Computed values

According to LAK with a full core hole on r2SCAN geometries, an O atom (neighbours Zn at 1.95 Å (which has 4 O), In at 2.04 Å (5 O), In at 2.10 Å (6 O)) in a-In–Ga–Zn–O with cation ratio In:Ga:Zn = 1:1:4 (quenched, defect-free, sample ID 2, 1 eV broadening applied, energy calibrant: measured ZnO peak) (remark: not checked against measurements; a learned potential made the glass) has a peak cross-section of the O K-edge absorption (1st of 3 peaks) of 0.81 Mb, a peak cross-section of the O K-edge absorption (2nd of 3 peaks) of 0.56 Mb and a peak cross-section of the O K-edge absorption (3rd of 3 peaks) of 0.65 Mb.
According to LAK with a full core hole on r2SCAN geometries, an O atom (neighbours Zn at 2.01 Å (which has 4 O), In at 2.13 Å (5 O), In at 2.15 Å (5 O), Zn at 2.16 Å (4 O); 2.31 Å from the defect) at an O vacancy (charge +2; the missing O was bonded to 2 In, 1 Ga and 1 Zn; nearest metals In at 2.3 Å, In at 2.3 Å, Zn at 2.5 Å, Ga at 2.9 Å and In at 3.3 Å) in a-In–Ga–Zn–O with cation ratio In:Ga:Zn = 5:1:3 (1 eV broadening applied, energy calibrant: measured ZnO peak) (remark: not checked against measurements; a learned potential made the glass; the structure isn't a minimum in HSE06; includes a lasting rearrangement of the glass) has a peak cross-section of the O K-edge absorption (1st of 2 peaks) of 0.85 Mb and a peak cross-section of the O K-edge absorption (2nd of 2 peaks) of 0.65 Mb.
According to r2SCAN with half a core hole, an O atom (neighbours In at 2.10 Å (which has 5 O), In at 2.10 Å (5 O), In at 2.19 Å (5 O), In at 2.60 Å (6 O)) in a-In–Ga–Zn–O with cation ratio In:Ga:Zn = 5:1:6 (quenched, defect-free, sample ID 1, 1 eV broadening applied, energy calibrant: measured ZnO peak) (remark: not checked against measurements; a learned potential made the glass) has a peak cross-section of the O K-edge absorption (1st of 4 peaks) of 1.24 Mb, a peak cross-section of the O K-edge absorption (2nd of 4 peaks) of 0.87 Mb, a peak cross-section of the O K-edge absorption (3rd of 4 peaks) of 0.99 Mb and a peak cross-section of the O K-edge absorption (4th of 4 peaks) of 0.60 Mb.
According to r2SCAN with half a core hole, an O atom (neighbours In at 2.06 Å (which has 5 O), In at 2.06 Å (6 O), In at 2.14 Å (5 O), In at 2.64 Å (6 O)) in low-density amorphous InGaZnO₄ (5.24 g/cm³) (quenched, defect-free, sample ID 3, 1 eV broadening applied, energy calibrant: measured ZnO peak) (remark: not checked against measurements; a learned potential made the glass) has a peak cross-section of the O K-edge absorption (1st of 2 peaks) of 1.10 Mb and a peak cross-section of the O K-edge absorption (2nd of 2 peaks) of 0.84 Mb.
At the r2SCAN with a full core hole level, an O atom (neighbours Ga at 1.83 Å (which has 4 O), Ga at 1.87 Å (4 O), In at 2.09 Å (5 O)) in amorphous InGaO_x (In/Ga = 1/1) (quenched, defect-free, sample ID 3, 1 eV broadening applied, energy calibrant: measured ZnO peak) (remark: not checked against measurements; a learned potential made the glass) shows a peak cross-section of the O K-edge absorption (1st of 3 peaks) of 1.15 Mb, a peak cross-section of the O K-edge absorption (2nd of 3 peaks) of 1.36 Mb and a peak cross-section of the O K-edge absorption (3rd of 3 peaks) of 0.36 Mb.
According to r2SCAN with a full core hole, an O atom (neighbours Ga at 1.86 Å (which has 4 O), In at 2.10 Å (6 O), In at 2.11 Å (6 O)) in amorphous In-Ga-Zn oxide (In:Ga:Zn = 4:2:3) (defect-free, quenched sample 3, rearranged to a lower form, 1 eV broadening, energy scale calibrated to ZnO's measured peak) (remark: not checked against measurements; a learned potential made the glass) has a peak cross-section of the O K-edge absorption (1st of 3 peaks) of 0.94 Mb, a peak cross-section of the O K-edge absorption (2nd of 3 peaks) of 0.75 Mb and a peak cross-section of the O K-edge absorption (3rd of 3 peaks) of 0.92 Mb.
At the r2SCAN with a full core hole level, the mean spectrum of 32 random O atoms in a-In–Ga–Zn–O with cation ratio In:Ga:Zn = 1:2:1 (defect-free, 1 eV broadening, energy axis calibrated against the measured ZnO peak) (remark: not checked against measurements; a learned potential made the glass) shows a peak cross-section of the O K-edge absorption (the only peak) of 0.97 Mb.
At the r2SCAN with a full core hole level, an O atom (neighbours In at 2.07 Å (which has 5 O), In at 2.14 Å (6 O), In at 2.15 Å (5 O), In at 2.19 Å (6 O)) in a-In–Ga–Zn–O with cation ratio In:Ga:Zn = 10:1:1 (quenched, defect-free, sample ID 1, 1 eV broadening applied, energy calibrant: measured ZnO peak) (remark: not checked against measurements; a learned potential made the glass) shows a peak cross-section of the O K-edge absorption (1st of 4 peaks) of 1.00 Mb, a peak cross-section of the O K-edge absorption (2nd of 4 peaks) of 0.68 Mb, a peak cross-section of the O K-edge absorption (3rd of 4 peaks) of 0.77 Mb and a peak cross-section of the O K-edge absorption (4th of 4 peaks) of 0.70 Mb.
At the r2SCAN with a full core hole level, an O atom (neighbours Zn at 1.96 Å (which has 4 O), In at 2.02 Å (5 O), In at 2.14 Å (6 O)) in amorphous In-Zn oxide (In:Zn = 1:1) (defect-free, quenched sample 1, 1 eV broadening, energy scale calibrated to ZnO's measured peak) (remark: not checked against measurements; a learned potential made the glass) shows a peak cross-section of the O K-edge absorption (1st of 2 peaks) of 1.00 Mb and a peak cross-section of the O K-edge absorption (2nd of 2 peaks) of 0.82 Mb.
At the r2SCAN with a full core hole level, an O atom (neighbours Ga at 1.85 Å (which has 4 O), In at 2.11 Å (5 O), In at 2.13 Å (6 O)) in a-In–Ga–Zn–O with cation ratio In:Ga:Zn = 3:1:2 (quenched, defect-free, sample ID 4, 1 eV broadening applied, energy calibrant: measured ZnO peak) (remark: not checked against measurements; a learned potential made the glass) shows a peak cross-section of the O K-edge absorption (1st of 2 peaks) of 0.78 Mb and a peak cross-section of the O K-edge absorption (2nd of 2 peaks) of 1.29 Mb.
At the LAK with a full core hole on r2SCAN geometries level, the mean spectrum of 32 random O atoms in a-In–Ga–Zn–O with cation ratio In:Ga:Zn = 2:1:2 (defect-free, 1 eV broadening, energy axis calibrated against the measured ZnO peak) (remark: not checked against measurements; a learned potential made the glass) shows a peak cross-section of the O K-edge absorption (the only peak) of 0.93 Mb.
According to r2SCAN with a full core hole, an O atom (of a hydroxyl; neighbours Ga at 1.91 Å (which has 4 O), Ga at 1.95 Å (4 O); H at 0.993 Å; 0.99 Å from the defect) at interstitial H (charge +1; as a hydroxyl; nearest metals Ga at 2.4 Å, Ga at 2.5 Å, Ga at 2.5 Å, Ga at 2.7 Å and In at 3.2 Å) in a-In–Ga–Zn–O with cation ratio In:Ga:Zn = 1:3:2 (1 eV broadening applied, energy calibrant: measured ZnO peak) (remark: not checked against measurements; a learned potential made the glass) has a peak cross-section of the O K-edge absorption (1st of 2 peaks) of 0.95 Mb and a peak cross-section of the O K-edge absorption (2nd of 2 peaks) of 1.73 Mb.